{"compound": "RuAl", "space_group": "Pm-3m", "system": "free-standing 0.78 nm thick (111) film, 9 atomic layers, both faces Al-terminated, 300 K, current along [1-21]", "method": "RPBE on rescaled r2SCAN geometries", "remark": "not checked against measurements", "ballistic conductance per unit width [G₀/nm]": 5.22, "ballistic conductance per unit cross-sectional area [×10¹⁵ S/m²]": 0.516, "(G_bal/A)/(G_bal/A)_bulk": 0.387, "conductivity normalised by its bulk value at the same constant τ": 0.195}
{"compound": "NH2/Ru(0001) with 2.5 acac nm⁻² preadsorbed", "system": "1.59 nm² cell, acac: acetylacetonate", "method": "optB88-vdW//rev-vdW-DF2", "remark": "the same calculation in rev-vdW-DF2 missed its lab check on clean surfaces", "formation energy relative to NH3(g) and H2(g) [eV]": -0.74}
{"compound": "methylated a-SiO2 (SiOCH model) with 2.8 Si-CH3 and 1.4 OH per nm²", "system": "reaction O-H* + TiCl4 → O-TiCl3* + HCl, 1.45 nm² cell, gas at 10 Pa", "method": "transition-state theory on HSE06-D3(BJ)//r2SCAN+rVV10", "remark": "r2SCAN+rVV10 missed its lab check on sticking probabilities; one patch of a glass that a learned potential made; the slab may have a lower form", "Arrhenius activation energy E_a with the adsorbed state as initial state, T = 250 °C [eV]": 0.46, "log10[k(250 °C)/s⁻¹] for the adsorbed precursor state reacting": 8.2, "log10(k_rev/s⁻¹) at 250 °C": 5.9, "base-10 logarithm of the reactive sticking coefficient, 250 °C": -2.9}
{"compound": "gas-phase EI fragmentation AlCl(PH3) + e⁻ → [Al(PH3)]⁺ + Cl + 2e⁻", "method": "r2SCAN-D4//ωB97X-D3(BJ)", "remark": "not checked against measurements", "thermochemical threshold E_th(0 K) [eV]": 10.48}
{"compound": "diamond cubic Si", "system": "V_Si-mediated As_Si diffusion, path: the lowest for long-range travel, charge 0", "method": "DD-r2SCAN", "remark": "a rival form or path lies close; the same calculation in r2SCAN missed its lab check", "migration volume (positive if pressure raises the barrier) [Å³]": -10.3, "minimum ∂E_m/∂ε_biax over orientations, (001) plane, tensile strain positive [meV/%]": 52, "maximum ∂E_m/∂ε_biax over orientations, (001) plane, tensile strain positive [meV/%]": 106, "smallest signed change in migration barrier per unit tensile strain over all orientations, uniaxial stress along [110] [meV/%]": -64, "maximum strain derivative of the migration barrier over orientations, uniaxial stress along [110] (tensile strain positive) [meV/%]": 115}
{"compound": "adsorbate-free Ti(0001)", "system": "surface Ti atom (bonded to 9 Ti; level with the surface's top heavy atom; one of 16 alike)", "method": "r2SCAN+rVV10", "shortest Ti–Ti bond length [angstrom]": 2.77, "maximum Ti–Ti bond length [angstrom]": 2.93}
{"compound": "amorphous Si3N4 with surface densities of 4.3 NH2 and 4.3 NH per nm²", "system": "MoCl5 adsorbed on a full inhibitor layer of octylphosphonic acid (bound by OctPO3H2 + NH2* → PC8H18O3* + NH3; 4.3 per nm²), less one molecule per cell,, 1.16 nm² cell", "method": "r2SCAN+rVV10", "remark": "one patch of a glass that a learned potential made; the reference layer relaxed to a lower form; the slab has a lower form", "shortest molybdenum–hydrogen distance, from the molecule to an inhibitor [angstrom]": 3.01, "precursor Mo height relative to the top of the undisturbed layer (highest heavy atom) [angstrom]": -1.5, "Bader net charge of the adsorbate [e]": -0.02}
{"compound": "In-Ga-Zn oxide (amorphous, 3:1:2 metal atomic ratio)", "system": "O atom (bonded to 1 In, 1 Ga and 2 Zn at 1.88 to 2.32 Å), defect-free, quenched sample 4", "method": "r2SCAN", "remark": "such values missed their lab check; a learned potential made the glass", "nuclear quadrupole coupling constant C_Q of ¹⁷O [MHz]": -2.49, "electric field gradient asymmetry parameter": 0.28}
{"compound": "3R-MoS2", "system": "interstitial Ta atom, with the pure elements as reservoirs", "method": "r2SCAN+rVV10 with HSE06 band edges", "remark": "a lower state may be missing; not checked against measurements", "defect formation energy with E_F halfway between the VBM and CBM [eV]": 2.68, "stable charge state q at midgap E_F [e]": 1}
{"compound": "surface reaction cyclo[CH2CH2CHCHCH2CHCHCH](ads) → cyclo[CH2CHCHCH2CHCHCHCH](ads) + H(ads) on Cu(111)", "method": "optB88-vdW//rev-vdW-DF2", "remark": "the same calculation in rev-vdW-DF2 missed its lab check", "activation barrier relative to the adsorbed reactant [eV]": 0.99}
{"compound": "surface reaction RhH(CO)2(ads) + H(ads) → Rh(CO)2(ads) + H2(ads) on Al/Rh-terminated RhAl(110)", "method": "RPBE//rev-vdW-DF2", "remark": "this method puts whole depositions too far uphill", "surface reaction energy ΔE, each adsorbate in its own cell [eV]": 0.13}
{"compound": "monoclinic HfO2", "space_group": "P21/c", "system": "Ru substituting for Hf, net spin 2 μB at charge 0 and 1 μB at charge -1", "method": "HSE06", "remark": "from an extrapolated curve; such barriers missed their lab check, and real ones can be far lower", "classical e⁻ capture barrier (CCD curve crossing, q_initial = 0) [eV]": 1.34}
{"compound": "subsurface interstitial H under the Ir(100) surface", "system": "1.7 H atoms/nm², most stable site up to 2.15 Å deep", "method": "rev-vdW-DF2", "remark": "the real surface reconstructs, unlike this one", "maximum host-atom displacement [angstrom]": 0.10, "host strain energy E_strain [eV]": 0.20}
{"compound": "two-atom system of uncharged Ti and Hf in free space", "system": "lowest electronic state found, classical scattering by the repulsive part of the potential, by centre-of-mass energy", "method": "scalar-relativistic ωB97M-V", "remark": "not checked against measurements", "diffusion cross-section Q⁽¹⁾ at E = 100 eV [Å²]": 4.03, "diffusion cross-section Q⁽¹⁾ at E = 300 eV [Å²]": 2.58, "diffusion cross-section Q⁽¹⁾ at E = 1000 eV [Å²]": 1.46, "diffusion cross-section Q⁽¹⁾ at E = 3000 eV [Å²]": 0.777}
{"compound": "V_OH defect (one H inside an O vacancy) in a-In-Ga-Zn-O with In:Ga:Zn = 4:2:3", "system": "charge +1, with H bonded to Zn at 1.70 Å, Zn at 1.71 Å, and 2.77 Å from the nearest O", "method": "r2SCAN", "remark": "a learned potential made the glass; this method's wavenumbers just missed their lab check", "highest harmonic vibrational frequency of H [cm⁻¹]": 1276, "QTAIM charge of H [e]": -0.44}
{"compound": "Zr9Ni11", "space_group": "I4/m", "system": "r2SCAN structure", "method": "r2SCAN + spin-orbit coupling + Boltzmann transport with a constant relaxation time", "remark": "the same calculation in r2SCAN missed its lab check on Hall coefficients for a constant mean free path", "ordinary Hall effect (OHE) coefficient in a weak a-axis magnetic field at 295 K (negative for electrons) [×10⁻¹⁰ m³/C]": 2.53, "R_H (ordinary, B → 0, B ∥ c, T = 295 K, negative if electron-like) [×10⁻¹⁰ m³/C]": 8.11, "direction-averaged ordinary low-field Hall coefficient R_H at 295 K (negative for electrons) [×10⁻¹⁰ m³/C]": 4.39}